Computed values

1. TiTaN2 [P63/mmc, No. 194], (10-10) slab: r²SCAN work function 3.6 eV
2. NiAlSi [P4/nmm, No. 129], (100) slab, non-spin-polarized: r²SCAN work function 4.7 eV